Computed values

tetragonal La₂MoO₆ (space group I4₁/acd, #142); r²SCAN; m*_DOS (electrons) 4.6 mₑ; effective density of states at the conduction band edge at 300 K 2.5e+20 per cm³; energy offset of the second conduction band from the first 0.00 eV; hole effective mass 2.8 mₑ; density-of-states mass m_d* for holes 8.8 mₑ; effective density of states in the valence band at 300 K 6.6e+20 per cm³
hexagonal Ni₃Cu (space group P-6m2, #187); r²SCAN; average QTAIM charge of Ni -0.01 e; average QTAIM charge of Cu 0.02 e
orthorhombic Ba₂SrZn₂ (space group Cmmm, #65); r²SCAN; cell volume per atom 41.7 Å^3/atom
orthorhombic MnSn₂ (space group Fddd, #70); r²SCAN; Drude plasma energy ħΩ_p 3.72 eV; rms electron group velocity at E_F 4.86 ×10⁵ m/s; resistivity–mean free path product (ρλ) 19.0 ×10⁻¹⁶ Ω m²; ħω_p,min 2.85 eV; highest plasma frequency ω_p in any direction 4.19 eV; resistivity × MFP along the best axis 15.3 ×10⁻¹⁶ Ω m²
tetragonal ZrCo₂Pt (space group P4/mmm, #123); r²SCAN; Zr local moment -0.31 μB; Co local moment 1.32 μB; Pt local moment -0.04 μB
Cd5MnCl12 (space group C2/m); r2SCAN+U+rVV10; net magnetic moment μ 0.28 μ_B/atom
tetragonal La₅GeBi₄ (space group I4/m, #87); r2SCAN+rVV10; mean La Bader volume 25.2 Å³; mean Ge Bader volume 40.5 Å³; mean Bi Bader volume 46.2 Å³
rhombohedral Ba₃MgRhO₆ (space group R-3c, #167); r²SCAN; electric field gradient (EFG) V_zz at barium nuclei 12.5 ×10²¹ V/m²; EFG asymmetry parameter η at the Ba site 0.39; Ba quadrupolar coupling constant C_Q (absolute value) 71.1 MHz; highest Ba NQR frequency 36.4 MHz; electric field gradient (EFG) V_zz at magnesium nuclei -1.65 ×10²¹ V/m²; EFG asymmetry parameter η at the Mg site 0.12